{"compound": "RuTi", "space_group": "Pm-3m", "system": "Sb diffusing by the vacancy mechanism, on Ru's site, paired with a vacancy of Ru, rich limits set by the pure elements or spontaneous vacancies, ignoring other compounds", "method": "PBEsol on r²SCAN geometries", "remark": "the same calculation in r2SCAN missed its lab check; a structure wasn't relaxed in its final electronic state; an upper bound; diffusion in real samples may be far faster", "activation energy of diffusion with equilibrium vacancies (Ru-rich) [eV]": 6.66, "activation energy of diffusion with equilibrium vacancies (Ti-rich) [eV]": 5.15}